DFT results

Task: estimate the r2SCAN+rVV10 result for the reaction Ru(tmm)(CO)3 → Ru(tmm)(CO)2* + CO* (Ru(tmm)(CO)3 = tricarbonyl(trimethylenemethane)ruthenium) on bare cobalt(0001) (0.84 nm² cell) (remark: this method missed its lab check on barriers; the adsorbed molecule has a nearly broken bond).
Answer: ETS − EIS, with the adsorbed state as initial state (IS) 0.34 eV

Q: What does PW6B95-D3(BJ)//ωB97X-D3(BJ) give for the reactant complex of the gas-phase reaction Ru(C2H5)Cp(CO)2 + Si(OH)(OSiH3)3 → RuCp(OH)(CO)2 + Si(OSiH3)3(CH2CH3) (singlet; second reactant: a molecular model of a lone silanol; surface modeled: silica) (remark: not checked against measurements)?
A: The enthalpy minus the summed enthalpies of the isolated reactants, all at 298 K is -32.3 kJ mol⁻¹.

Task: estimate the DFT (r2SCAN) result for an extra C atom in amorphous WSi2 (in one cell, at the most stable site, with nearby atoms Si 1.89, Si 1.91, Si 1.91, W 2.14, W 2.15 Å away) (remark: a learned potential made the glass).
Answer: C Bader charge -2.37 e, approximate V̄_C per atom 6.7 Å^3 and max. host atom displacement (Si moves most) 0.29 Å

Q: What does r2SCAN on r2SCAN+rVV10 geometries give for a C atom (in C5H7O2; bonded to H and 2 C) of reacted acetylacetone (enol) (split into C5H7O2 (on Mg) and H (on O)) on bare MgO (100) substrate (coverage 0.71 per nm²) (remark: other products may be lower)?
A: The ground-state Bader charge of C is 0.16 e, the Bader atomic charge q(C) in the core-hole final state, hole charge counted is -1.26 e and the adsorbate Bader electron gain in the core-hole state (overstates charge transfer) is 0.08.